gaseous Mg(CF3)Cl, name: chloro(trifluoromethyl)magnesium / binary-encounter-Bethe (BEB) theory on Hartree-Fock orbitals with an ωB97M-V threshold (remark: not checked against measurements) / total electron-impact ionization cross section at 100 eV: 9.46 Å² / total electron-impact ionization cross section at 200 eV: 8.05 Å² / total electron-impact ionization cross section at 500 eV: 5.03 Å² / total electron-impact ionization cross section at 1000 eV: 3.14 Å²
gaseous RhCl2(OH), name: dichloro(hydroxo)rhodium / binary-encounter-Bethe (BEB) theory on Hartree-Fock orbitals with an ωB97M-V threshold (remark: not checked against measurements; Hartree-Fock's electronic state may differ from DFT's; a ground state's spin is unsure) / total electron-impact ionization cross section at 100 eV: 11.9 Å² / total electron-impact ionization cross section at 200 eV: 9.79 Å² / total electron-impact ionization cross section at 500 eV: 5.92 Å² / total electron-impact ionization cross section at 1000 eV: 3.63 Å²
gaseous Sn(GeH3)Cl3, name: trichloro(germyl)tin / binary-encounter-Bethe (BEB) theory on Hartree-Fock orbitals with an ωB97M-V threshold (remark: not checked against measurements) / total electron-impact ionization cross section at 100 eV: 15.7 Å² / total electron-impact ionization cross section at 200 eV: 11.9 Å² / total electron-impact ionization cross section at 500 eV: 6.71 Å² / total electron-impact ionization cross section at 1000 eV: 3.99 Å²
gaseous GeH(OH)3, name: trihydroxygermane / binary-encounter-Bethe (BEB) theory on Hartree-Fock orbitals with an ωB97M-V threshold (remark: not checked against measurements) / total electron-impact ionization cross section at 100 eV: 8.13 Å² / total electron-impact ionization cross section at 200 eV: 6.90 Å² / total electron-impact ionization cross section at 500 eV: 4.26 Å² / total electron-impact ionization cross section at 1000 eV: 2.64 Å²
gaseous ClO2, name: chlorine dioxide / binary-encounter-Bethe (BEB) theory on Hartree-Fock orbitals with an ωB97M-V threshold (remark: not checked against measurements; its ionization threshold is unsure) / total electron-impact ionization cross section at 100 eV: 5.09 Å² / total electron-impact ionization cross section at 200 eV: 4.43 Å² / total electron-impact ionization cross section at 500 eV: 2.78 Å² / total electron-impact ionization cross section at 1000 eV: 1.73 Å²
gaseous In(OAc)3, name: tris(acetato)indium / binary-encounter-Bethe (BEB) theory on Hartree-Fock orbitals with an ωB97M-V threshold (remark: not checked against measurements) / total electron-impact ionization cross section at 100 eV: 23.2 Å² / total electron-impact ionization cross section at 200 eV: 20.0 Å² / total electron-impact ionization cross section at 500 eV: 12.6 Å² / total electron-impact ionization cross section at 1000 eV: 7.85 Å²
gaseous PbOCl2, name: dichlorooxolead / binary-encounter-Bethe (BEB) theory on Hartree-Fock orbitals with an ωB97M-V threshold (remark: not checked against measurements; too low, as an outer core shell is left out) / total electron-impact ionization cross section at 100 eV: 10.4 Å² / total electron-impact ionization cross section at 200 eV: 8.20 Å² / total electron-impact ionization cross section at 500 eV: 4.77 Å² / total electron-impact ionization cross section at 1000 eV: 2.88 Å²
gaseous ZnCl2(AsH3), name: (arsine)dichlorozinc / binary-encounter-Bethe (BEB) theory on Hartree-Fock orbitals with an ωB97M-V threshold (remark: not checked against measurements) / total electron-impact ionization cross section at 100 eV: 13.1 Å² / total electron-impact ionization cross section at 200 eV: 10.4 Å² / total electron-impact ionization cross section at 500 eV: 6.19 Å² / total electron-impact ionization cross section at 1000 eV: 3.82 Å²
gaseous Hf(O)H2, name: dihydridooxohafnium / binary-encounter-Bethe (BEB) theory on Hartree-Fock orbitals with an ωB97M-V threshold (remark: not checked against measurements; Hartree-Fock's electronic state may differ from DFT's) / total electron-impact ionization cross section at 100 eV: 6.69 Å² / total electron-impact ionization cross section at 200 eV: 5.35 Å² / total electron-impact ionization cross section at 500 eV: 3.18 Å² / total electron-impact ionization cross section at 1000 eV: 1.94 Å²
gaseous AlH(OMe)2, name: hydridodimethoxoaluminium / binary-encounter-Bethe (BEB) theory on Hartree-Fock orbitals with an ωB97M-V threshold (remark: not checked against measurements) / total electron-impact ionization cross section at 100 eV: 11.3 Å² / total electron-impact ionization cross section at 200 eV: 9.19 Å² / total electron-impact ionization cross section at 500 eV: 5.51 Å² / total electron-impact ionization cross section at 1000 eV: 3.36 Å²
gaseous PtBr2, name: platinum dibromide / binary-encounter-Bethe (BEB) theory on Hartree-Fock orbitals with an ωB97M-V threshold (remark: not checked against measurements; Hartree-Fock's electronic state may differ from DFT's) / total electron-impact ionization cross section at 100 eV: 11.9 Å² / total electron-impact ionization cross section at 200 eV: 9.32 Å² / total electron-impact ionization cross section at 500 eV: 5.43 Å² / total electron-impact ionization cross section at 1000 eV: 3.28 Å²
gaseous borazine / binary-encounter-Bethe (BEB) theory on Hartree-Fock orbitals with an ωB97M-V threshold (remark: not checked against measurements) / total electron-impact ionization cross section at 100 eV: 11.8 Å² / total electron-impact ionization cross section at 200 eV: 9.49 Å² / total electron-impact ionization cross section at 500 eV: 5.62 Å² / total electron-impact ionization cross section at 1000 eV: 3.42 Å²
gaseous NCl2Br, name: bromodichloroamine / binary-encounter-Bethe (BEB) theory on Hartree-Fock orbitals with an ωB97M-V threshold (remark: not checked against measurements) / total electron-impact ionization cross section at 100 eV: 11.1 Å² / total electron-impact ionization cross section at 200 eV: 8.63 Å² / total electron-impact ionization cross section at 500 eV: 4.99 Å² / total electron-impact ionization cross section at 1000 eV: 3.00 Å²
gaseous B2Cl4, name: diboron tetrachloride / binary-encounter-Bethe (BEB) theory on Hartree-Fock orbitals with an ωB97M-V threshold (remark: not checked against measurements) / total electron-impact ionization cross section at 100 eV: 14.4 Å² / total electron-impact ionization cross section at 200 eV: 11.2 Å² / total electron-impact ionization cross section at 500 eV: 6.46 Å² / total electron-impact ionization cross section at 1000 eV: 3.88 Å²
gaseous SnF3I, name: trifluoroiodotin / binary-encounter-Bethe (BEB) theory on Hartree-Fock orbitals with an ωB97M-V threshold (remark: not checked against measurements) / total electron-impact ionization cross section at 100 eV: 9.65 Å² / total electron-impact ionization cross section at 200 eV: 8.03 Å² / total electron-impact ionization cross section at 500 eV: 4.95 Å² / total electron-impact ionization cross section at 1000 eV: 3.07 Å²
gaseous InCl2(OtBu), name: (tert-butoxo)dichloroindium / binary-encounter-Bethe (BEB) theory on Hartree-Fock orbitals with an ωB97M-V threshold (remark: not checked against measurements) / total electron-impact ionization cross section at 100 eV: 20.5 Å² / total electron-impact ionization cross section at 200 eV: 16.7 Å² / total electron-impact ionization cross section at 500 eV: 10.0 Å² / total electron-impact ionization cross section at 1000 eV: 6.13 Å²